With r2SCAN+rVV10, we obtain for a 4-atom Cu cluster adsorbed on Cl-passivated Si(100)-2×1, one Cl bonded to every dimer atom (lowest-lying isomer found, unreacted with the support) (remark: this method missed its lab check; an atom lies within the surface; rests on an intact structure that is metastable against reacting with the surface) a binding energy per atom against isolated adatoms (positive if bound) of 0.60 eV, an energy to detach one atom as an isolated adatom of 0.80 eV, an energy per atom relative to the bulk metal of 1.32 eV, a binding energy per atom against free atoms (positive if bound) of 2.82 eV and an energy to split into adsorbed clusters of 2 and 2 atoms of 1.07 eV.

With r2SCAN+rVV10, we obtain for Nb2 cluster on Ru(0001) (lowest-lying isomer found, unreacted with the support) (remark: this method missed its lab check) a binding energy per atom against isolated adatoms (positive if bound) of -0.10 eV, an energy to detach one atom as an isolated adatom of -0.21 eV, an energy per atom relative to the bulk metal of 0.00 eV and a binding energy per atom against free atoms (positive if bound) of 6.76 eV.

Calculations on a 5-atom In cluster on Ta(110) (lowest form found, unreacted with the surface) with PBEsol (remark: the same calculation in r2SCAN+rVV10 missed its lab check) yield a binding energy per atom against isolated adatoms (positive if bound) of 0.30 eV, an energy to detach one atom as an isolated adatom of 0.42 eV, a binding energy per atom against free atoms (positive if bound) of 3.38 eV and an energy to split into adsorbed clusters of 3 and 2 atoms of 0.57 eV.

Calculations on a 5-atom Cu cluster on Ir(111) (lowest form found, unreacted with the surface) with PBEsol (remark: the same calculation in r2SCAN+rVV10 missed its lab check) yield a binding energy per atom against isolated adatoms (positive if bound) of 0.28 eV, an energy to detach one atom as an isolated adatom of 0.45 eV, an energy per atom relative to the bulk metal of 0.21 eV, a binding energy per atom against free atoms (positive if bound) of 3.86 eV and an energy to split into adsorbed clusters of 3 and 2 atoms of 0.62 eV.

With PBEsol, we obtain for Rh_2/hydroxylated α-Al2O3(0001) with 15.3 μ-OH per nm² (lowest-lying isomer found, unreacted with the support) (remark: the same calculation in r2SCAN+rVV10 missed its lab check) a binding energy per atom against isolated adatoms (positive if bound) of 1.04 eV, an energy to detach one atom as an isolated adatom of 2.08 eV, an energy per atom relative to the bulk metal of 4.09 eV and a binding energy per atom against free atoms (positive if bound) of 2.58 eV.

Calculations on a 2-atom Rh cluster on bare WC(0001), ending in W (lowest form found, unreacted with the surface) with RPBE (remark: the same calculation in r2SCAN+rVV10 missed its lab check) yield a binding energy per atom against isolated adatoms (positive if bound) of 0.01 eV, an energy to detach one atom as an isolated adatom of 0.03 eV, an energy per atom relative to the bulk metal of -0.36 eV and a binding energy per atom against free atoms (positive if bound) of 5.35 eV.

With PBEsol, we obtain for a 2-atom Ti cluster on α-cristobalite SiO2(101) with 4.9 single silanols per nm² (lowest form found, unreacted with the surface) (remark: the same calculation in r2SCAN+rVV10 missed its lab check; may include a change of the surface itself; an atom lies within the surface; rests on an intact structure that is metastable against reacting with the surface; the flat form isn't level) a binding energy per atom against isolated adatoms (positive if bound) of 1.88 eV, an energy to detach one atom as an isolated adatom of 3.77 eV, an energy per atom relative to the bulk metal of 2.59 eV and a binding energy per atom against free atoms (positive if bound) of 3.23 eV.

Calculations on Bi6 cluster adsorbed on the clean (-111) surface of monoclinic HfO2 (lowest-lying isomer found, unreacted with the support) with r2SCAN+rVV10 (remark: this method missed its lab check) yield a binding energy per atom against isolated adatoms (positive if bound) of 1.28 eV, an energy to detach one atom as an isolated adatom of 1.66 eV, a binding energy per atom against free atoms (positive if bound) of 2.24 eV, an energy to split into adsorbed clusters of 4 and 2 atoms of 0.72 eV and an energy to split into adsorbed clusters of 3 and 3 atoms of 0.83 eV.

With PBEsol, we obtain for graphene-supported Pt_4 cluster (lowest-lying isomer found, unreacted with the support) (remark: the same calculation in r2SCAN+rVV10 missed its lab check) a binding energy per atom against isolated adatoms (positive if bound) of 1.53 eV, an energy to detach one atom as an isolated adatom of 2.08 eV, an energy per atom relative to the bulk metal of 2.77 eV and an energy to split into adsorbed clusters of 2 and 2 atoms of 3.52 eV.

With PBEsol, we obtain for a 3-atom Cu cluster on monolayer MoS2 (lowest form found, unreacted with the surface) (remark: the same calculation in r2SCAN+rVV10 missed its lab check) a binding energy per atom against isolated adatoms (positive if bound) of 0.47 eV, an energy to detach one atom as an isolated adatom of 0.84 eV, an energy per atom relative to the bulk metal of 1.81 eV and a binding energy per atom against free atoms (positive if bound) of 2.26 eV.

With RPBE, we obtain for Ag_5 cluster on the clean TiN(100) surface (lowest-lying isomer found, unreacted with the support) (remark: the same calculation in r2SCAN+rVV10 missed its lab check; a larger cell may hold a lower, longer shape) a binding energy per atom against isolated adatoms (positive if bound) of 0.36 eV, an energy per atom relative to the bulk metal of 0.70 eV, a binding energy per atom against free atoms (positive if bound) of 1.32 eV and an energy to split into adsorbed clusters of 3 and 2 atoms of 0.68 eV.

With PBEsol, we obtain for a 5-atom Ag cluster on monolayer WS2 (lowest form found, unreacted with the surface) (remark: the same calculation in r2SCAN+rVV10 missed its lab check; the flat form isn't level) a binding energy per atom against isolated adatoms (positive if bound) of 1.04 eV, an energy to detach one atom as an isolated adatom of 1.37 eV, an energy per atom relative to the bulk metal of 1.37 eV, a binding energy per atom against free atoms (positive if bound) of 1.72 eV and an energy to split into adsorbed clusters of 3 and 2 atoms of 1.59 eV.